First-principles data

rev-vdW-DF2 run on TaW (Cmmm, #65) finished: volume = 16.8 Å³/atom
PBE run on wurtzite BeO, +2.4% biaxial strain in the (0001) plane finished: lowest optical phonon at the zone centre (negative if imaginary) = 332.2 cm⁻¹, mean electronic relative permittivity = 3.106 [experimental value: unstrained BeO (wurtzite, P63mc): electronic permittivity = 3]
PBE+rVV10L run on ZrNiSi2 (Pmn21) finished: density of states within about 0.2 eV of the Fermi level = 0.292 states/eV per atom
PBE+D3 run on Mg3O4Zn (Pm-3m, #221) finished: computed smallest direct gap = 3.422 eV
LDA run on thiospinel Co3S4, +1.6% uniaxial strain along [001] finished: density of states within about 0.4 eV of the Fermi level = 0.656 states/eV per atom
PBEsol run on BiO4Ta (I41/amd, #141) finished: energy relative to the Cmmm structure = 10.04 meV/atom
PBE run on TaNbRu6 (P4/mmm), -0.8% biaxial strain in the (001) plane finished: density of states within about 0.2 eV of the Fermi level = 1.094 states/eV per atom
PBEsol run on Ge2N4Si (Cc, #9), +3% biaxial strain in the (100) plane, other dimensions held finished: mean distance to the nearest neighbour = 1.811 Å, shortest distance from Ge to its first shell of neighbours = 1.849 Å, longest distance from Ge to its first shell of neighbours = 1.902 Å